hydroxyl-terminated α-Al₂O₃(0001) (15.3 μ-OH/nm²), band of the umbrella of CH3 bonded to Al (the lower in wavenumber of 2 such; one mode per cell) at the reacting site after the step O-SiMe3* + Al2Me6 → O-Al2Me5* + SiMe4 (earlier: SiMe3(NMe2) binds at O-H and loses NMe2 as HNMe2), computational cell 1.4 nm² in area / rev-vdW-DF2 (remark: not checked against measurements; the product may have lower forms) / infrared intensity (per cell, field normal to the surface): 21 km/mol
amorphous 2:1:3 indium-gallium-zinc oxide, H atom (neighbours Zn at 1.61 Å (which has 4 O), Zn at 1.96 Å (4 O), In at 2.43 Å (3 O); nearest O at 2.45 and 2.70 Å) at an O vacancy holding one H (charge -1; as H on metal; the missing O was bonded to 2 In, 1 Ga and 1 Zn; nearest metals In at 1.8 Å, In at 2.2 Å, Ga at 2.4 Å, Zn at 2.8 Å and Zn at 3.4 Å) / LAK on r2SCAN geometries (remark: such values missed their lab check, which had only other elements; a learned potential made the glass; it may ionize in a larger cell; metals trap two of the electrons, and in HSE06 such forms are almost never as stable as charge +1; includes a lasting rearrangement of the glass) / quadrupole coupling C_Q of ²H: 0.053 MHz / field-gradient asymmetry η: 0.32
borophosphosilicate glass (Si₂₈B₆P₄O₇₅, B:P:Si = 3:2:14), reaction P-O + HCl → P-Cl + H-O of one molecule with one P-O bond, attack on P in one PO4 unit, breaking a representative 1.57 Å bond to the O that bridges 1 P and 1 Si at 123° / r2SCAN+rVV10 (remark: this method missed its lab check on reaction energies; the glass is a bond-switching model) / reaction energy (from the free gas and the empty glass, negative if favourable): 0.66 eV
the third transition state in the aqueous cleavage of the Si-Ge bond of SiH-Ge at a corner of a ten-atom cage cut from silicon and capped with H, as on a (111) face, with Si elsewhere (a cluster model of SiGe) by HF2⁻, 3 further explicit waters, etchant at 1 mol/L, associative path; at this point: H transfer / B3LYP-D4/C-PCM / Si-Ge distance (bond to the leaving group): 3.797 Å / magnitude of the imaginary frequency: 905 cm-1
scission of surface-bound Mo(CH₂CHCHCH₂)₃ into surface-bound Mo(CH₂CHCHCH₂)₂ and CH₂CHCHCH₂ on Mo(110) predosed with H to 11.4 atoms/nm², slab area 1.75 × 10⁻¹⁴ cm² per cell / rev-vdW-DF2 (remark: this method missed its lab check on clean surfaces' barriers; the barrier may be far too high, as the path may not begin at the reactant's lowest pose) / activation barrier from the adsorbed reactant: 1.51 eV / energy of the transition state relative to the gas-phase reactant: -1.67 eV
zinc-blende indium monoarsenide, molybdenum on the indium site, net charge: +1, unpaired electrons: 2, free-carrier scattering omitted / PBEsol (partly with r2SCAN force constants) + T-matrix and Boltzmann transport (remark: the same calculation in r2SCAN missed its lab check on dopants that give free carriers; the defect's scattering is probably a little low; leaves out scattering by the defect's spin or reorientation; the host's gap nearly or wholly closes in this functional) / threshold defect concentration (lowering the lattice thermal conductivity at 300 K by 10%): 2e+19 cm⁻³ / threshold defect concentration (lowering the lattice thermal conductivity at 300 K by 50%): 3.7e+20 cm⁻³
(100) silicon substrate, originally bare with buckled dimers in a p(2×2) pattern, that has taken up 1.7 × 10¹⁴ H atoms cm⁻², recoil ejection of SiH from the surface, outward momentum normal to the surface imparted to the entire SiH moiety, attached via 3 Si–Si bonds with its Si lying 1.38 Å beneath the topmost atom, 1.18 nm² simulation cell, 0 K / DFT-r2SCAN / mean length of its Si-Si bonds to the surface (before the kick): 2.37 Å / Si-H bond length within the group (before the kick): 1.49 Å / total Bader charge of the group (before the kick): 0.13 e
amorphous InGaZnO₄, O atom (bonded to 2 In and 2 Ga; to 2 Ga and 1 Zn without the defect; 1.70 Å from the defect) at an O vacancy with one H 4.1 Å away (charge -1; as H on metal; the missing O was bonded to 2 Ga and 1 Zn; the metals nearest to the vacant site are In at 2.0 Å, In at 2.1 Å, In at 2.4 Å, Ga at 2.8 Å and Ga at 3.5 Å) / DFT-r2SCAN (remark: such values missed their lab check; a learned potential made the glass; it may ionize in a larger cell; metals trap two of the electrons, and in HSE06 such forms are almost never as stable as charge +1) / quadrupole coupling C_Q of ¹⁷O: 2.00 MHz / field-gradient asymmetry η: 0.71
NH₃-mediated hydrolytic cleavage of the Si–Si bond of the silicon model cluster SiHF₂-SiH₃ in water, 3 additional explicit water molecules, 1 M etchant, associative mechanism / LC-ωPBE-D3(BJ)/SMD//B3LYP-D4 (remark: this method missed its lab check) / Gibbs energy of the product complex relative to the separated reactants (25 °C): -133.1 kJ/mol
amorphous 2:3:1 indium-gallium-zinc oxide, Ga atom (bonded to 4 O; to 5 O without the defect; 2.63 Å from the defect) at an O vacancy with one H 2.9 Å away (charge -1; as H on metal; the missing O was bonded to 2 In and 2 Ga; the metals nearest to the vacant site are Zn at 0.9 Å, In at 2.2 Å, In at 2.4 Å, Ga at 2.6 Å and Zn at 3.4 Å) / DFT-r2SCAN (remark: such values missed their lab check; a learned potential made the glass; metals trap two of the electrons, and in HSE06 such forms are almost never as stable as charge +1) / quadrupole coupling C_Q of ⁷¹Ga: 21.3 MHz / field-gradient asymmetry η: 0.53
reaction Al(N(CH3)3)* → Al* + N(CH3)3* on Al/Cu-terminated θ-CuAl2(101) / rev-vdW-DF2 (remark: this method missed its lab check) / activation barrier from the adsorbed reactant: 0.69 eV
the gas-phase silylation ZrF4 + Si2Cl6 → Zr(SiCl3)F3 + SiCl3F / r2SCAN-D4//ωB97X-D3(BJ) (remark: not checked against measurements; an atom bridges the metal and another atom in the product) / reaction enthalpy at 298 K: 74.3 kJ/mol